Calculated properties

Ge-Ge bond rupture of GeH-Ge under attack by OH⁻ in aqueous solution, at a corner of a ten-atom cage of germanium with H caps, as on a (111) face (cluster model), 3 further explicit waters, etchant at 1 mol/L, direct path with no adduct
functional: LC-ωPBE-D3(BJ)/SMD//B3LYP-D4
remark: this method missed its lab check; the change with temperature is unreliable; ωB97M-V's barriers for Ge and SiGe are far above those from measured etch rates
log10 of the Eyring rate per bond in s⁻¹ (80 °C, 1 mol/L of etchant): -9.4

aqueous In(NH<sub>2</sub>)<sub>2</sub>(NH<sub>3</sub>)-NHIn(NH<sub>2</sub>)<sub>2</sub>(NH<sub>3</sub>) + HF + H<sub>3</sub>O⁺ reaction (In–N cleavage, InN cluster model), 3 further explicit waters, etchant at 1 mol/L, its parts already together, a path on which the metal first binds the new group
functional: r2SCAN-D4/SMD//B3LYP-D4
remark: this method missed its lab check; the change with temperature is unreliable; the metal has fewer neighbors than in many solids, so may react far more easily than its film; the metal may hold too few waters; ωB97M-V's barriers on metals are below measured ones; forms with a further bridge, which can be much lower, were left out
log10 of the Eyring rate per bond in s⁻¹ (80 °C, 1 mol/L of preassociated etchant): 0.4

cleavage of the Si–Cl bond in Si(SiH<sub>3</sub>)<sub>3</sub>–Cl (a cluster model of halogen-etched silicon) by HF in aqueous solution, 3 further explicit waters, etchant at 1 mol/L, associative path
functional: LC-ωPBE-D3(BJ)/SMD//B3LYP-D4
remark: this method missed its lab check; the change with temperature is unreliable; a lower path may exist
log10 of the Eyring rate per bond in s⁻¹ (80 °C, 1 mol/L of etchant): 7.4

the aqueous cleavage of the Zr-O bond of ZrF3-OSi(OH)3 (a cluster model of a silicate of Zr) by acid hydrolysis with H3O⁺, 3 further explicit waters, etchant at 1 mol/L, hydrolysis
functional: PBE0-D3(BJ)/SMD//B3LYP-D4
remark: this method missed its lab check; the change with temperature is unreliable; B3LYP-D4 and ωB97M-V disagree, so the saddle may be misplaced; the metal has fewer neighbors than in many solids, so may react far more easily than its film; the metal may hold too few waters; ωB97M-V's barriers on metals are below measured ones; forms with a further bridge, which can be much lower, were left out
log10 of the Eyring rate per bond in s⁻¹ (80 °C, 1 mol/L of etchant): 9.0
log10 of the Eyring rate per bond in s⁻¹ (160 °C, 1 mol/L of etchant): 9.7

Si-N bond breaking by H<sub>3</sub>PO<sub>4</sub> + H<sub>3</sub>O⁺ (aqueous, SiO_xN_y cluster model Si(OSiH<sub>3</sub>)<sub>3</sub>-NHSiH<sub>3</sub>), 3 further explicit waters, etchant at 1 mol/L, its parts already together, associative path
functional: ωB97M-V/C-PCM//B3LYP-D4
remark: this method missed its lab check; the change with temperature is unreliable; ωB97M-V's Si-N barriers are far below those from measured etch rates
log10 of the Eyring rate per bond in s⁻¹ (80 °C, 1 mol/L of preassociated etchant): 5.5
log10 of the Eyring rate per bond in s⁻¹ (160 °C, 1 mol/L of preassociated etchant): 4.8

water attack on the SiN_x model cluster SiF<sub>3</sub>-N(SiH<sub>3</sub>)<sub>2</sub> in the aqueous phase with rupture of the Si–N bond, 2 further explicit waters, in pure water, associative path
functional: r2SCAN-D4/SMD//B3LYP-D4
remark: this method missed its lab check; the change with temperature is unreliable; ωB97M-V's Si-N barriers are far below those from measured etch rates
log10 of the Eyring rate per bond in s⁻¹ (80 °C, in pure water): 6.0
log10 of the Eyring rate per bond in s⁻¹ (160 °C, in pure water): 5.6

Ge–N bond cleavage in GeF<sub>3</sub>-NHGe(OH)<sub>3</sub> (a cluster model of the oxidized germanium nitride surface) by F⁻ in aqueous solution, 3 further explicit waters, etchant at 1 mol/L, associative path
functional: r2SCAN-D4/SMD//B3LYP-D4
remark: this method missed its lab check; the change with temperature is unreliable
log10 of the Eyring rate per bond in s⁻¹ (80 °C, 1 mol/L of etchant): 5.5

hydrolytic Si–N scission by the acid H<sub>3</sub>O⁺(aq) in a Si(NHSiH<sub>3</sub>)(OH)<sub>2</sub>-NHSiH<sub>3</sub> cluster representing silicon nitride, 3 further explicit waters, etchant at 1 mol/L, associative path
functional: r2SCAN-D4/SMD//B3LYP-D4
remark: this method missed its lab check; the change with temperature is unreliable; ωB97M-V's Si-N barriers are far below those from measured etch rates
log10 of the Eyring rate per bond in s⁻¹ (80 °C, 1 mol/L of etchant): 4.5

wet chemical oxidation of the Ge-S bond in GeS<sub>2</sub> (cluster model GeH<sub>2</sub>(OH)-SGeH<sub>3</sub>) by aqueous H<sub>2</sub>O<sub>2</sub>, 3 further explicit waters, etchant at 1 mol/L, multistep oxidation
functional: PBE0-D3(BJ)/SMD//B3LYP-D4
remark: this method missed its lab check; the change with temperature is unreliable; B3LYP-D4 and ωB97M-V disagree, so the saddle may be misplaced
log10 of the Eyring rate per bond in s⁻¹ (80 °C, 1 mol/L of etchant): -7.8

the aqueous cleavage of the Si-N bond of Si(NH2)2-NH in the ring Si(NH2)2NH(SiH2NH)3 (a cluster model of silicon nitride) by F⁻, 3 further explicit waters, etchant at 1 mol/L, associative path
functional: LC-ωPBE-D3(BJ)/SMD//B3LYP-D4
remark: this method missed its lab check; the change with temperature is unreliable; ωB97M-V's Si-N barriers are far below those from measured etch rates
log10 of the Eyring rate per bond in s⁻¹ (80 °C, 1 mol/L of etchant): -2.7

aqueous TaO(OH)<sub>2</sub>-OTaO(OH)<sub>2</sub> + HF<sub>2</sub>⁻ reaction (Ta–O cleavage, Ta<sub>2</sub>O<sub>5</sub> cluster model), no further explicit waters, etchant at 1 mol/L, a path on which the metal first binds the new group
functional: ωB97M-V/C-PCM//B3LYP-D4
remark: this method missed its lab check; the change with temperature is unreliable; rough, as its top isn't a saddle; the metal has fewer neighbors than in many solids, so may react far more easily than its film; the metal may hold too few waters; with so few waters the barrier may be far off; ωB97M-V's barriers on metals are below measured ones; forms with a further bridge, which can be much lower, were left out
log10 of the Eyring rate per bond in s⁻¹ (80 °C, 1 mol/L of etchant): 3.1

aqueous cleavage of the Si-O bond of SiF-O at a corner of the cube Si8O12, whose other corners bear H (a cluster model of SiO2) by acid hydrolysis with H3O⁺, 3 further explicit waters, etchant at 1 mol/L, associative path
functional: LC-ωPBE-D3(BJ)/SMD//B3LYP-D4
remark: this method missed its lab check; the change with temperature is unreliable; probably too high, as the hydronium must stay beside the bond
log10 of the Eyring rate per bond in s⁻¹ (80 °C, 1 mol/L of etchant): -4.6
log10 of the Eyring rate per bond in s⁻¹ (160 °C, 1 mol/L of etchant): -3.4

the aqueous cleavage of the Si-C bond of Si(OH)3-CH2F (a cluster model of a low-k film, as made or after a plasma) by OH⁻, 3 further explicit waters, etchant at 1 mol/L, associative path
functional: DLPNO-CCSD(T)/CBS//B3LYP-D4 plus ωB97M-V/SMD solvation
remark: this method missed its lab check; the change with temperature is unreliable
log10 of the Eyring rate per bond in s⁻¹ (80 °C, 1 mol/L of etchant): -2.6

rupture of the silicon–oxygen bond of the low-k organosilicate model compound Si(CH<sub>3</sub>)(OH)<sub>2</sub>-OSiH<sub>3</sub> by H<sub>3</sub>PO<sub>4</sub> in an aqueous medium, no further explicit waters, etchant at 1 mol/L, direct path with no adduct
functional: LC-ωPBE-D3(BJ)/SMD//B3LYP-D4
remark: this method missed its lab check; the change with temperature is unreliable
log10 of the Eyring rate per bond in s⁻¹ (80 °C, 1 mol/L of etchant): -3.0
log10 of the Eyring rate per bond in s⁻¹ (160 °C, 1 mol/L of etchant): -1.8

F⁻-induced Si-H bond rupture in the SiH<sub>2</sub>(GeH<sub>3</sub>)-H cluster of SiGe, with NH<sub>4</sub>⁺, in water, 3 further explicit waters, etchant at 1 mol/L, its parts already together, associative path
functional: r2SCAN-D4/SMD//B3LYP-D4
remark: this method missed its lab check; the change with temperature is unreliable
log10 of the Eyring rate per bond in s⁻¹ (80 °C, 1 mol/L of preassociated etchant): -0.8

aqueous silicon–hydrogen bond oxidation in the Si(SiH<sub>3</sub>)(SnH<sub>3</sub>)(OH)–H cluster model of SiGeSn with H<sub>2</sub>O<sub>2</sub> as the oxidant, 3 further explicit waters, etchant at 1 mol/L, one-step oxidation
functional: LC-ωPBE-D3(BJ)/SMD//B3LYP-D4
remark: this method missed its lab check; the change with temperature is unreliable; a lower path may exist
log10 of the Eyring rate per bond in s⁻¹ (80 °C, 1 mol/L of etchant): -11.6